{"compound": "TiZrPb2O6", "space_group": "Pmm2, no. 25", "system": "+0.5% biaxial strain in the (001) plane", "method": "MACE-MPA-0 (machine-learned potential)", "minimum optical phonon frequency ω_min at the Γ point (imaginary modes negative) [cm^-1]": 36.96}
{"compound": "ordered W0.5Mo0.5O3", "system": "freestanding sheet, -2% uniaxial strain in its plane, at right angles to a shortest lattice vector", "method": "DFT (PBE)", "in-plane transverse strain [%]": 0.489}
{"compound": "HfZnO3", "space_group": "R3c, no. 161", "method": "MACE-MPA-0 (machine-learned potential)", "remark": "doubtful", "volume per atom [Å³/atom]": 12.1}
{"compound": "GaInSeTe", "space_group": "R3m, no. 160", "method": "PBE+D3(BJ)", "elastic constant C44 [GPa]": 9.27}
{"compound": "ZrTiH2", "space_group": "Pmm2", "method": "DFT (PBE)", "E_f [eV per atom]": -0.37}
{"compound": "WTa2C3", "space_group": "C2/m, no. 12", "system": "at 10 GPa", "method": "DFT (PBEsol)", "lattice constant a [Å]": 13.46, "unit cell dimension b [Å]": 3.093, "unit-cell edge length c [Å]": 6.167, "D_calc [g cm⁻³]": 15.46, "average nearest-neighbor distance ⟨dNN⟩ [Å]": 2.175, "shortest W nearest-neighbour distance [Å]": 2.172}
{"compound": "ordered W0.5Mo0.5N", "space_group": "P-6m2, no. 187", "method": "DFT (PBEsol)", "E_f [eV per atom]": -0.52}
{"compound": "WNb2Ta2C5", "space_group": "R-3m, no. 166", "system": "-2% biaxial strain in the (0001) plane", "method": "PET-MAD-S 1.6 (machine-learned potential)", "elastic strain energy [meV/atom]": 10.94, "half-trace of the in-plane stress tensor (compression negative) [GPa]": -8.283}